Co(CH2CHCH2)(CO)3* ⟶ Co(CH2CHCH2)(CO)2* + CO* on Co/Si-terminated CoSi(100) with an I areal density of 5.1 atoms per nm², simulation cell of 1.56 nm² in the surface plane by r2SCAN+rVV10//rev-vdW-DF2 (remark: the same calculation in rev-vdW-DF2 missed its lab check on clean surfaces' barriers; the slab's lower magnetic state isn't used) => E_TS − E_IS, with the adsorbed reactant as initial state 1.77 eV, transition-state level on the energy profile, with the gas-phase reactant as zero 1.32 eV
glassy SnO2, one H2 molecule by transition-state theory on r2SCAN+rVV10 (remark: not checked against measurements; a learned potential made the glass; for the intact gas, which may also react with the glass; uncertain by an order of magnitude or more; a real film may be far more permeable; in some cells a lower path may be missing) => log₁₀[P/(mol m⁻¹ s⁻¹ Pa⁻¹)] for the dilute gas at 25 °C, 5-cell median -49.3, log₁₀[P/(mol m⁻¹ s⁻¹ Pa⁻¹)] for the dilute gas at 200 °C, 5-cell median -36.2, log₁₀[P/(mol m⁻¹ s⁻¹ Pa⁻¹)] for the dilute gas at 400 °C, 5-cell median -29.6
amorphous In-Ga oxide (In:Ga = 1:5), Ga atom (with a share of the trapped electrons; neighbours O at 1.85, 1.91 and 1.98 Å; nearest metal Ga at 2.44 Å; 4.99 Å from the defect) at interstitial H (charge -1; as a hydroxyl; nearest metals Ga at 2.6 Å, Ga at 2.6 Å, Ga at 2.7 Å, Ga at 2.8 Å and Ga at 3.0 Å) by HSE06 ΔSCF on r2SCAN geometries (remark: not checked against measurements; a learned potential made the glass; metals trap two of the electrons, and in HSE06 such forms are almost never as stable as charge +1; includes a lasting rearrangement of the glass; without the cell's charged background, about 0.2 eV higher per unit of positive charge) => ΔE_B(Ga 2p) with respect to the pristine-film Ga average -0.10 eV
alpha-Al2O3 (space group R-3c), Ga on Al's site next to Ge on Al's site, charge 0, spin 1/2, about C3 symmetry by PBEsol on HSE06 geometries (remark: this charge is never the stable one) => N↑ − N↓ summed over all Al atoms 0.03 electrons, N↑ − N↓ summed over all Ga atoms 0.00 electrons, N↑ − N↓ summed over all Ge atoms 0.36 electrons, N↑ − N↓ summed over all O atoms 0.61 electrons
clean Mo(110) surface, band of the symmetric C-H stretch of CH2 bonded to C and three Mo (one mode per cell) at the reacting site after the step ZnEt2 → ZnEt* + Et*, lateral cell size 1.1 nm² by r2SCAN+rVV10 (remark: not checked against measurements; the product may have lower forms) => absolute IR intensity A per cell (E-field perpendicular to the surface) 0.0 km/mol
ordered In0.25Al0.75As (space group P-43m), Ta_Al, atomically ordered alloy by G0W0@r2SCAN + r2SCAN relaxation energies (remark: spin-orbit coupling matters here, and is left out; less sure for a partly filled d or f shell; not converged with the cell's size; not checked against measurements) => transition level ε(2+/+) measured from the VBM 0.64 eV
amorphous indium gallium zinc oxide with an atomic ratio of In:Ga:Zn = 3:2:1, O atom (bonded to 3 In and 1 Ga; 2.78 Å from the defect) at an O vacancy holding two H (charge +2; as one H on metal and a hydroxyl; the missing O was bonded to 2 In and 2 Ga; nearest metals Ga at 1.7 Å, In at 2.3 Å, In at 2.4 Å, Ga at 2.6 Å and In at 3.5 Å) by r2SCAN (remark: such values missed their lab check; a learned potential made the glass) => electric quadrupole coupling constant C_Q of the O-17 nucleus 1.36 MHz, quadrupole asymmetry parameter η 0.87
bare TiSi2 (001) substrate (C54 phase), W atom (bonded to 4 N, and to 2 Si of the surface) of intact adsorbed W(NtBu)2(NMe2)2, surface concentration Γ = 0.64 nm⁻² by RPBE ΔSCF on r2SCAN+rVV10 geometries (remark: not checked against measurements; the thin slab distorts; the surface is metastable, as it has a lower form; partly dissociated, with a bond stretched by over 18%; a bond of the surface opens; less sure for a transition metal in a compound) => core-level W 4f7/2 binding-energy shift (relative to W bonded to 4 N in gaseous W(NtBu)2(NMe2)2, after adding the adsorbate-free surface's work function) -2.22 eV
reaction Ni(Me-amd)2(g) + 2 N2H4(g) → Ni(s) + 8 HCN(g) + 9 H2(g), Me-amd: N,N'-dimethylacetamidinate by RPBE//rev-vdW-DF2 (remark: this method missed its lab check, putting depositions too far uphill) => reaction energy without zero-point or thermal corrections 9.49 eV, reaction Gibbs energy at 200 °C with all gaseous species at partial pressures of 1 bar -2.23 eV, reaction Gibbs energy at 300 °C with all gaseous species at partial pressures of 1 bar -4.15 eV, reaction Gibbs energy at 400 °C with all gaseous species at partial pressures of 1 bar -6.09 eV
adlayer of EtCp on Al-terminated NiAl(100), simulation cell of 1.0 nm² in the surface plane by r2SCAN+rVV10//rev-vdW-DF2 (remark: not checked against measurements) => integral formation energy per adsorbate at 1.0 nm⁻², CH4(g)/H2(g) references 5.46 eV, integral formation energy per adsorbate at 2.0 nm⁻², CH4(g)/H2(g) references 5.56 eV, integral formation energy per adsorbate at 3.0 nm⁻², CH4(g)/H2(g) references 5.76 eV, integral formation energy per adsorbate at 4.0 nm⁻², CH4(g)/H2(g) references 6.53 eV
monoclinic zirconia, Se_O, charge +1, spin 1/2, on the O site with 3 Zr at a mean 2.09 Å, about C1 symmetry, nucleus: O with 4 Zr at 2.18 to 2.28 Å, 2.85 Å from the atom with the most spin by DD-PBE0 on HSE06 geometries (remark: this charge is never the stable one) => isotropic ¹⁷O HFCC -23.9 MHz, anisotropic ¹⁷O hyperfine coupling constant b (A∥ = a + 2b) -8.86 MHz, C_Q(¹⁷O) -0.65 MHz, spin density integrated over the atom's Voronoi cell 0.062 electrons
CH3CH(CH3)OH adsorbed on Rh(111) precovered with 1.3 hfac per nm², 1.57 nm² cell, hfac: hexafluoroacetylacetonate by RPBE//rev-vdW-DF2 (remark: the same calculation in rev-vdW-DF2 missed its lab check on clean surfaces) => adsorption energy, with more negative values meaning stronger binding -0.16 eV